compound  space group  system  functional  remark  free-to-bound emission linewidth at 0 K (electron capture in charge state 0) [eV]
monoclinic HfO2  P21/c  Ag on Hf's site, net spin 1 μB at charge 0 and 0 μB at charge -1  DD-r2SCAN  one charge is never the lowest (negative U); such values missed their lab check  0.57